Calculated properties

When a regular B-N bond near the interface of h-BN on monolayer WSe2 (1.9 Å into the h-BN from interface 1, total charge 0, reaction: among the atoms of B-N + H2, a step that breaks H-H and forms B-H and N-H) is calculated with r²SCAN+rVV10 (remark: one path at one site in one model; a more direct path may be much lower; may include a change elsewhere in the stack; not checked against measurements), the energy of the transition state with respect to the neutral site plus free H2 is 3.12 eV.

We ran r²SCAN+rVV10 on a regular Si-Ge bond near the interface of SiO2 on Ge(001) (0.2 Å into the amorphous SiO2 from interface 2, total charge 0, reaction: Si-Ge + H2 → Si-H + H-Ge) (remark: one path at one site in one model; not checked against measurements) and found that its energy of the transition state with respect to the neutral site plus free H2 is 2.04 eV and its final-state energy, EFS, with the bare neutral site and H2 in the gas phase as the energy zero is 0.78 eV.

We ran RPBE on an O-vacancy center near the dielectric/semiconductor interface of HfO2/SiO2/s-Si0.75Ge0.25(001) (strained to Si) (0.7 Å into the amorphous SiO2 from interface 1, the upper (001) face of Si0.75Ge0.25 against SiO2, total charge 0, reaction: Si-Si + H2 → Si-H + H-Si) (remark: one path at one site in one model; not checked against measurements) and found that its energy of the transition state with respect to the neutral site plus free H2 is 1.86 eV and its final-state energy, EFS, with the bare neutral site and H2 in the gas phase as the energy zero is -0.37 eV.

When O-vacancy defect near the interface of an amorphous Al2O3 film on amorphous In3GaZn2O8 (6.6 Å into the amorphous In3GaZn2O8 from interface 2, total charge 0, reaction: the O vacancy + H2 → 2 H on its cations) is calculated with HISS (remark: one path at one site in one model; the H2 is bound to the site; an end point may not be fully relaxed; may include a change elsewhere in the stack; more than one step, with one saddle converged; not checked against measurements), the energy of the transition state with respect to the neutral site plus free H2 is 2.73 eV.

When regular Ga–O bond near the interface between amorphous InGaZnO4 and amorphous HfO2 on top of it (1.4 Å into the amorphous InGaZnO4 from interface 1, total charge 0, reaction: among the atoms of Ga-O + H2, a step that breaks Ga-H, Ga-H and O-H and forms Ga-H, Ga-H and O-H) is calculated with r²SCAN+rVV10 (remark: one path at one site in one model; a more direct path may be much lower; not checked against measurements), the energy of the transition state with respect to the neutral site plus free H2 is 1.77 eV.

We ran HISS on an O vacancy near the interface of amorphous Al2O3 on amorphous InGaZnO4 (6.4 Å into the amorphous InGaZnO4 from interface 1, total charge 0, reaction: the O vacancy + H2 → 2 H on its cations) (remark: one path at one site in one model; an end point may not be fully relaxed; more than one step, with one saddle converged; not checked against measurements) and found that its energy of the transition state with respect to the neutral site plus free H2 is 2.15 eV.

We ran HISS on near-interface oxygen vacancy in a-SiO2/a-InGaZnO4, structural model 2 (0.5 Å into the amorphous InGaZnO4 from interface 2, total charge 0, reaction: among the atoms of the O vacancy + H2, a step that breaks In-Si, Zn-O and H-H and forms In-O, In-O, In-O, In-H, Zn-O, Zn-O and Si-H) (remark: one path at one site in one model; a more direct path may be much lower; not checked against measurements) and found that its energy of the transition state with respect to the neutral site plus free H2 is 1.67 eV.

When an O vacancy near the (11-20)-oriented 4H-SiC/SiO2 interface (0.0 Å into the amorphous SiO2 from interface 1, total charge 0, reaction: Si-Si + H2 → Si-H + H-Si) is calculated with HISS (remark: one path at one site in one model; may include a change elsewhere in the stack; not checked against measurements), the energy of the transition state with respect to the neutral site plus free H2 is 2.38 eV and the final-state energy, EFS, with the bare neutral site and H2 in the gas phase as the energy zero is 0.27 eV.